Simulation summary

Calculations on CsCl-type RuAl(110) with one adsorbed S atom per cell (101 Å² surface cell) with r²SCAN + Boltzmann transport (remark: this method missed its lab check on pure metals) yield a diffusivity of surface scattering, 1 - p (0 if perfectly specular) of 0.603, a resistivity size-effect coefficient per surface, Δρ × t, thick-film limit, average over current directions of 6.57 μΩ cm nm, a Δρ·d per surface, thick-film limit, I ∥ [001] of 2.57 μΩ cm nm, a Δρ·d per surface, thick-film limit, I ∥ [1-10] of 10.57 μΩ cm nm, a diffuse scattering cross-section per defect, σ_diff of 19.2 Å² and a rise in ρd above the clean-surface value, normalised to one defect per nm² of 2.10 μΩ cm nm.
With LAK + Boltzmann transport, we obtain for clean OsAl(110) surface (CsCl-type structure) (102 Å² surface cell) (remark: the same calculation in r2SCAN missed its lab check on pure metals; the bare face reconstructs in this cell) a diffusivity of surface scattering, 1 - p (0 if perfectly specular) of 0.556, a resistivity size-effect coefficient per surface, Δρ × t, thick-film limit, average over current directions of 6.16 μΩ cm nm, a Δρ·d per surface, thick-film limit, I ∥ [001] of 1.54 μΩ cm nm, a Δρ·d per surface, thick-film limit, I ∥ [1-10] of 10.79 μΩ cm nm, a complement of the specularity parameter, 1 - p, before structural relaxation (0 for specular scattering) of 0.447 and a surface-scattering contribution to the resistivity–thickness product per surface, thick-film limit, for fully diffuse scattering (p = 0) of 11.08 μΩ cm nm.
With PBEsol + Boltzmann transport, we obtain for fcc Cu(100) with an ordered adlayer of one O atom per two primitive surface cells (c(2×2) pattern, 13 Å² surface cell) (remark: the same calculation in r2SCAN missed its lab check; the layer's order was imposed) a diffusivity of surface scattering, 1 - p (0 if perfectly specular) of 0.099 and a (ρ_film − ρ0)·t/2 for a thick film with two identical surfaces of 1.14 μΩ cm nm.
With r²SCAN + Boltzmann transport, we obtain for N adatom on hcp Ru(11-20), one per simulation cell (80 Å² surface cell) (remark: this method missed its lab check) a diffusivity of surface scattering, 1 - p (0 if perfectly specular) of 0.791, a resistivity size-effect coefficient per surface, Δρ × t, thick-film limit, average over current directions of 6.09 μΩ cm nm, a Δρ·d per surface, thick-film limit, I ∥ [0001] of 3.12 μΩ cm nm, a Δρ·d per surface, thick-film limit, I ∥ [1-100] of 9.07 μΩ cm nm, a diffuse scattering cross-section per defect, σ_diff of 13.0 Å² and a rise in ρd above the clean-surface value, normalised to one defect per nm² of 1.00 μΩ cm nm.